First-principles data

| formula | system | theory | remark | Bader charge on the reacting Cu atom in the transition state [e] |
|---|---|---|---|---|
| beta-Si3N4 (0001) surface, 6.0 NH2/nm² + 6.0 NH/nm² | reaction N-H* + Cu(acac)2 → N-Cu(acac)* + Hacac (first ligand exchange), slab model with a 1.50 nm² lateral cell | r2SCAN+rVV10 | the saddle covers only a later part of the step | 1.09 |